First-principles data

Within GGA-PBEsol, trigonal ordered Cd0.375Zn0.625S0.75Se0.25 (P3m1, trigonal) is found to have a hole mass (harmonic mean over directions) of 0.382 m_e.
trigonal HfSrP2O8 (P-3m1, trigonal) was studied in LAK, where its hole mass (harmonic mean over directions) equals 2.189 m_e.
rhombohedral CdPb3S2Se2 (R3m, rhombohedral) ((11-20) biaxial strain, ε = -0.75%) was studied in r2SCAN meta-GGA, where its hole mass (harmonic mean over directions) equals 0.301 m_e, its energy relative to the unstrained cell equals 0.863 meV/atom and its mean in-plane stress, positive in tension equals -0.649 GPa.
rhombohedral IrLaH6 (R-3m, rhombohedral) was studied in r2SCAN meta-GGA, where its hole mass (harmonic mean over directions) equals 0.468 m_e, its shear modulus (Hill average) equals 46.18 GPa, its Young's modulus (Hill average) equals 114.6 GPa, its elastic constant C11 equals 150.4 GPa, its elastic constant C12 equals 40.55 GPa and its elastic constant C13 equals 40.60 GPa.
Within GFN1-xTB (tight binding), a sheet of WMo2S6 (+3% biaxial strain in its plane) is found to have a hole mass (harmonic mean over directions) of 1.027 m_e, an energy relative to the unstrained cell of 19.04 meV/atom and a mean in-plane stress, positive in tension of 3.156 N/m.
rhombohedral ordered AlTe0.5Se0.25S0.25 (R3m, rhombohedral) was studied in r2SCAN+D3(BJ), where its hole mass (harmonic mean over directions) equals 0.482 m_e, its shear modulus (Hill average) equals 17.85 GPa, its Young's modulus (Hill average) equals 44.28 GPa, its elastic constant C11 equals 90.54 GPa and its elastic constant C12 equals 23.62 GPa.
Within DFT-LDA, GeSiO4 (C2) (remark: doubtful) is found to have a hole mass (harmonic mean over directions) of 3.349 m_e.
Within SCAN, trigonal Zn2HgPbSe4 (P3m1, trigonal) (remark: doubtful: the cell isn't fully relaxed) is found to have a hole mass (harmonic mean over directions) of 0.642 m_e.
LaTlSe2 (R-3m) was studied in GGA-PBEsol, where its hole mass (harmonic mean over directions) equals 0.314 m_e, its shear modulus (Hill average) equals 20.98 GPa, its Young's modulus (Hill average) equals 53.67 GPa, its elastic constant C11 equals 70.43 GPa and its elastic constant C12 equals 23.26 GPa.
Within r2SCAN meta-GGA, orthorhombic ordered Cd0.4Mg0.6S0.6Se0.4 (Imm2, orthorhombic) ((010) biaxial strain, ε = -0.8%) is found to have a hole mass (harmonic mean over directions) of 0.553 m_e, an energy relative to the unstrained cell of 0.956 meV/atom and a mean in-plane stress, positive in tension of -0.696 GPa.
CsRb3P2Br10 (Pmm2) (at 1.5 GPa) was studied in GGA-PBEsol, where its hole mass (harmonic mean over directions) equals 1.373 m_e.
Within r2SCAN+D4, C6H5ClN2 (P-1) (remark: doubtful) is found to have a hole mass (harmonic mean over directions) of 4.207 m_e.
Within GGA-PBEsol, monoclinic PbGeAl2F10 (C2, monoclinic) (using the PbGeGa2F10 cell parameters) (remark: doubtful) is found to have a hole mass (harmonic mean over directions) of 5.801 m_e.
Within BEEF-vdW, monoclinic PtNi3Ti3P4 (Cm, monoclinic) is found to have a hole mass (harmonic mean over directions) of 1.227 m_e.
Within TASK, trigonal RhBaO6I (P312, trigonal) (at 5 GPa) (remark: doubtful) is found to have a hole mass (harmonic mean over directions) of 4.576 m_e.
Within DFT-LDA, MgK2SiTeSe3 (Cm) (on the lattice of MgTl2SiTeSe3) (remark: doubtful) is found to have a hole mass (harmonic mean over directions) of 0.719 m_e.
fergusonite LuNbO4 (C2/c) was studied in r2SCAN meta-GGA, where its hole mass (harmonic mean over directions) equals 1.833 m_e.
Within EV93, MgScAlHfO6 (R3) (on the lattice of MgAlGaHfO6) (remark: doubtful) is found to have a hole mass (harmonic mean over directions) of 1.304 m_e.
Within WC, monoclinic AuSb3O6 (P2/m, monoclinic) (remark: doubtful) is found to have a hole mass (harmonic mean over directions) of 2.509 m_e.
Within revTPSS, orthorhombic GaBaBO4 (Pnma, orthorhombic) (using the PbGaBO4 cell parameters) is found to have a hole mass (harmonic mean over directions) of 2.288 m_e.
monoclinic BaTeF6 (C2, monoclinic) was studied in GGA-PBEsol (remark: doubtful), where its hole mass (harmonic mean over directions) equals 3.428 m_e.
Within r2SCAN meta-GGA, orthorhombic PbTlIBr2 (Cmc2_1, orthorhombic) (using the CsPbIBr2 cell parameters) (remark: doubtful) is found to have a hole mass (harmonic mean over directions) of 1.005 m_e.
Within DFT-LDA, orthorhombic Au2GeSe3 (Cmc2_1, orthorhombic) is found to have a hole mass (harmonic mean over directions) of 0.821 m_e.
rhombohedral AgYO2 (R-3m, rhombohedral) was studied in DFT-LDA (remark: doubtful), where its hole mass (harmonic mean over directions) equals 0.779 m_e.
trigonal Ge2In2S5 (P-3m1, trigonal) was studied in OFR2, where its hole mass (harmonic mean over directions) equals 0.758 m_e.
Within PBEsol+D3, orthorhombic La2CaO4 (Cmcm, orthorhombic) (remark: doubtful) is found to have a hole mass (harmonic mean over directions) of 1.173 m_e.
orthorhombic antiperovskite Ba3GeO (strained +1.2% in shear between [001] and [100]) was studied in GGA-PBEsol (remark: doubtful: the gap is so narrow that the bands may be inverted), where its hole mass (harmonic mean over directions) equals 0.346 m_e.
hexagonal delafossite CuYO2 ((10-10) in-plane biaxial strain of +2.4%, no out-of-plane cell relaxation) was studied in r2SCAN meta-GGA (remark: doubtful), where its hole mass (harmonic mean over directions) equals 4.305 m_e.
Within r2SCAN+rVV10, C7Cl5N (Pc) (remark: doubtful) is found to have a hole mass (harmonic mean over directions) of 4.396 m_e.
monoclinic Sn2ZrS4Se2 (Cm, monoclinic) (uniaxially strained by +1.6% along [010]) was studied in TASK (remark: doubtful), where its hole mass (harmonic mean over directions) equals 0.518 m_e.
Within r2SCAN meta-GGA, orthorhombic inverse perovskite Sr3SiO ((001) in-plane biaxial strain of +2.4%, no out-of-plane cell relaxation) is found to have a hole mass (harmonic mean over directions) of 0.268 m_e, an energy relative to the unstrained cell of 9.712 meV/atom and a mean in-plane stress, positive in tension of 2.464 GPa.
cubic NaTaO3 (sodium tantalum oxide) (Pm-3m, cubic) (using the NaUO3 cell parameters) was studied in PBEsol+U (remark: doubtful), where its hole mass (harmonic mean over directions) equals 1.947 m_e.